Calculated properties

1. amorphous SiOCN with 11% H (modelled as Si40O40N18C10H14), one CO2 molecule, at one cell's bottleneck, in a ring of 11 Si, 1 C, 3 N and 7 O atoms, centred 2.17 Å from the nearest atom of the undisturbed glass, closest contact C to H 2.32 Å: transition-state theory on r2SCAN+rVV10 (remark: not checked against measurements; the glass is a bond-switching model; for the intact gas, which may also react with the glass; uncertain by an order of magnitude or more; a real film may be far more permeable) log10 of the permeability in mol/(m s Pa) (that cell's, dilute gas, 200 °C) -15.5, log10 of the permeability in mol/(m s Pa) (that cell's, dilute gas, 400 °C) -15.4
2. aqueous conversion of [Ni(C6H15NO3)(H2O)2]²⁺ (octahedral, triplet, ligand bound by 3 alcohol OH and 1 amine N, protonated at coordinated alcohol O ×3) to [Ni(C6H15NO3)(H2O)4]²⁺ (octahedral, triplet, ligand bound by 1 alcohol OH and 1 amine N, protonated at alcohol O ×2 and coordinated alcohol O), balanced by liquid water; ligand, in any protonation state: triethanolamine: r2SCAN-D4/SMD//B3LYP-D4 with no outer waters (remark: not checked against measurements) standard Gibbs energy change at 25 °C 32.3 kJ/mol
3. freestanding (110)-oriented tetragonal Hf0.5Zr0.5O2 (P42/nmc) thin film with a thickness of 6 cation layers, 3.6 x 3.6 x 5.2 Å reference cell for hkl, interleaved Hf and Zr planes, top and bottom surfaces each with 1 HCl adsorbed per 26 Å² cell: r2SCAN+rVV10 (remark: not checked against measurements; it may have no barrier to the lower form; only metastable) surface energy (mean of both faces, relative to the crystal and free HCl at 0 K) 1.0 J/m², energy relative to the bulk monoclinic (P21/c) phase and free HCl at 0 K 368.0 meV per cation, energy change from the bare film (per HCl taken up, negative if favorable) -1.950 eV, energy above the lowest structure found for this film 78 meV per cation
4. baddeleyite-type hafnium(IV) oxide, Mn_Hf, charge 0, spin 3/2, about C1 symmetry, nucleus: Hf with 7 O at 2.04 to 2.22 Å, 3.1 Å from the atom with the most spin: PBEsol on HSE06 geometries (remark: hardly checked against measurements for such a metal; the isotropic part lacks core polarization) isotropic ¹⁷⁷Hf hyperfine coupling a 9.77 MHz, axial ¹⁷⁷Hf hyperfine coupling b (A∥ = a + 2b) 0.67 MHz
5. wurtzite AlN with Zn on 12.5% of the cation sites and Ti on 12.5% of the cation sites, stress-free, one quasi-random Al36Zn6Ti6N48 cell, uniform polarization reversal through the layered hexagonal structure: HSE06 on r2SCAN+rVV10 geometries theoretical band gap (at the transition state) 1.7 eV
6. cyclo[CH2CH2CH2CH2CH2CH](ads) → cyclo[CH2CH2CH2CH2CHCH](ads) + H(ads) over Al-terminated RuAl (100): harmonic transition-state theory on optB88-vdW//rev-vdW-DF2 (remark: the same calculation in rev-vdW-DF2 missed its lab check on barriers) log10 of the forward rate constant in s⁻¹ (200 °C) 2.1, log10 of the forward rate constant in s⁻¹ (300 °C) 4.1, log10 of the forward rate constant in s⁻¹ (400 °C) 5.5, log10 of the backward rate constant in s⁻¹ (300 °C, per site at unit coverages) 6.9
7. LaYO3 perovskite, space group 62 (Pnma), zero applied stress, pseudo-cubic basis with c ≥ b ≥ a: DFT-PBEsol lattice constant a 4.202 Å, lattice constant b 4.202 Å, lattice constant c 4.235 Å, volume per formula unit 74.71 Å³
8. zinc-blende GeSi, Cd_Ge: hybrid DFT (HSE06) distance from the Cd atom to its nearest neighbour, Si (charge 0) 2.43 Å, displacement of the Cd atom from the lattice site (charge 0) 0.06 Å, distance from the Cd atom to its nearest neighbour, Si (charge -2) 2.44 Å, displacement of the Cd atom from the lattice site (charge -2) 0.02 Å
9. amorphous In-Ga-Zn oxide (In:Ga:Zn = 1:3:2), O atom (bonded to 1 In and 2 Ga; 2.70 Å from the defect) at interstitial H (charge -1; as H on metal; nearest metals In at 1.8 Å, Ga at 2.7 Å, Ga at 2.7 Å, Zn at 2.8 Å and Zn at 2.9 Å): DFT (r2SCAN) (remark: not checked against measurements; a learned potential made the glass; usually not the lowest form at this charge; without the cell's charged background, about 0.2 eV higher per unit of positive charge; with the core hole its sign may differ) initial-state O 1s binding-energy shift (relative to its element's mean in the defect-free film) 0.15 eV, initial-state O 1s binding-energy shift (relative to the same atom without the defect) -0.11 eV
10. isolated neutral Ca–Mn diatomic system, lowest state found, E(AB) − E(A) − E(B): scalar-relativistic Hartree-Fock (remark: not checked against measurements) interaction energy (1.8 Å apart) 7.760 eV, interaction energy (2 Å apart) 5.211 eV, interaction energy (2.2 Å apart) 3.484 eV, interaction energy (2.4 Å apart) 2.307 eV, interaction energy (2.6 Å apart) 1.483 eV, interaction energy (2.8 Å apart) 0.964 eV
11. parallel bilayer of PtSe2 on HfSe2 with its upper layer shifted 1/6 of the cell's long diagonal from AbC CaB stacking, sites lettered from the bottom, anions in capitals, strained to a common lattice, AbC AbC is at 1/3: r2SCAN+rVV10 (remark: not checked against measurements) energy relative to AbC AbC stacking 59.48 meV per unit cell, interlayer spacing between the facing atomic planes 3.475 Å, electrostatic potential step (vacuum above minus below) 32.3 mV
12. porous OSG (SiCOH) with CH3/Si = 2/3 (Si27C18O45H54 cell), one Xe atom, at one supercell's bottleneck, with a closest Xe–H contact of 2.88 Å and its centre 2.45 Å from the nearest atom of the empty host: r2SCAN+rVV10 (remark: the glass is a bond-switching model; the top is approximate, as no saddle converged) length of the hop over the barrier 3.8 Å, largest net move of an atom of the glass in the hop over the barrier 0.2 Å, barrier of that single hop from its shallower side (at coarser settings) 0.12 eV, barrier of that single hop from its deeper side (at coarser settings) 0.12 eV
13. hydroxylated (101) face of α-cristobalite SiO2 with 4.9 OH nm⁻² present as single silanols, band of the Mo-C stretch of C bonded to Mo and O (mixed with the skeletal bend at C bonded to Mo and O; the higher in wavenumber of 2 such; one mode per cell) at the reacting site after the step Mo(CO)6 → Mo(CO)5* + CO, in-plane cell area of 1.6 nm²: r2SCAN+rVV10 (remark: such values missed their lab check in r2SCAN+rVV10; the product may have lower forms) harmonic wavenumber 485 cm-1, harmonic wavenumber with D in place of H 485 cm-1
14. gaseous Ag(CNMe)⁻, singlet, in loosely held pieces, anion of: (methyl isocyanide)silver: ωB97X-D3(BJ) Hirshfeld charge on the Ag atom -0.84 e
15. rhombohedral Mg2Ni3Si (R-3m): RPBE (remark: not checked against measurements) ballistic conductance per area (across the (0001) plane) 0.647 ×10¹⁵ S/m², ballistic conductance per area (across the (10-10) plane) 0.322 ×10¹⁵ S/m², ballistic conductance per area (across the (11-20) plane) 0.316 ×10¹⁵ S/m², ballistic conductance per area (across the (10-11) plane) 0.342 ×10¹⁵ S/m², ballistic conductance per area (mean over all planes) 0.436 ×10¹⁵ S/m²
16. bilayer α-In2Se3 with AcBbA BcCaB stacking (tetrahedral sides facing each other), P = 4 GPa along the layer normal, ABC notation starting at the bottom, uppercase for anion sites: optB86b-vdW (remark: not checked against measurements; a layer's own planes slip at some shifts, so it may keep its form only by symmetry; sensitive to the choice of valence shells) interlayer spacing between the facing atomic planes 2.565 Å
17. CO neutral loss (RuH2(CO)3⁻ → RuH2(CO)2⁻, gas phase): ωB97M-V//ωB97X-D3(BJ) (remark: not checked against measurements) dissociation energy at 0 K 1.61 eV
18. O interstitial in an amorphous Ga-Zn mixed oxide (Ga:Zn = 1:1 by moles of metal), site with a peroxide configuration at q = 0, O–Ga and O–Zn bonds of 1.91 and 2.00 Å on one O and 1.89 and 2.32 Å on the other, respectively, EF at the CBM, referenced to ½O2: DD-PBE0 (remark: a learned potential made the glass; not checked against measurements, and a related check on crystals missed; one site in one model) formation energy (charge 0) 0.92 eV, formation energy (charge -2) -3.07 eV
19. bare Cu(111) slab, surface Cu atom (bonded to 9 Cu, and to P of the adsorbate; 0.1 Å above the adsorbate-free surface's top heavy atom) beside intact adsorbed PMe3, surface coverage 1.14 nm⁻²: r2SCAN+rVV10 shortest bond length Cu-Cu 2.54 Å, longest bond length Cu-Cu 2.59 Å, bond length Cu-P (to the adsorbate) 2.23 Å
20. clean (110) surface of GaAs, C atom (bonded to O and 2 C; one of 2 alike) of intact adsorbed acetylacetone (enol), surface coverage 0.74 nm⁻²: r2SCAN on r2SCAN+rVV10 geometries (remark: less sure, as electrons probably drifted into a level that the hole pulls down) Bader charge of C (with the core hole, counting its charge) -0.50 e, adsorbate's gain of Bader electrons with the core hole (which overstates the charge transfer) 0.63
21. isolated neutral Ti–Br diatomic system, different orbitals for different spins, lowest state found: scalar-relativistic r2SCAN expectation value of S² (0.25 Å apart) 0.75, expectation value of S² (0.3 Å apart) 0.76, expectation value of S² (0.35 Å apart) 0.76, expectation value of S² (0.4 Å apart) 0.75, expectation value of S² (0.45 Å apart) 0.75, expectation value of S² (0.5 Å apart) 0.75
22. gas-phase dissociation SiMeI3 → SiMeI2 + I: r2SCAN-D4//ωB97X-D3(BJ) (remark: not checked against measurements) bond dissociation energy at 0 K 2.92 eV
23. the reaction CH2NH2* → CHNH2* + H* on Si-terminated HfSi(210) (axes b < c < a): harmonic transition-state theory on RPBE//rev-vdW-DF2 log10 of the forward rate constant in s⁻¹ (200 °C) 4.9, log10 of the forward rate constant in s⁻¹ (300 °C) 6.3, log10 of the forward rate constant in s⁻¹ (400 °C) 7.3, log10 of the backward rate constant in s⁻¹ (300 °C, per site at unit coverages) 5.1
24. conversion of singlet octahedral [In(OH)3(H2O)3] to singlet trigonal bipyramidal [In(OH)3(H2O)2] in aqueous solution, liquid water as the balancing species: ωB97M-V/SMD//B3LYP-D4 with 12 explicit outer waters and a learned potential's vibrations (remark: not checked against measurements; unsure by about 10 kJ/mol) standard Gibbs energy change at 25 °C 15.0 kJ/mol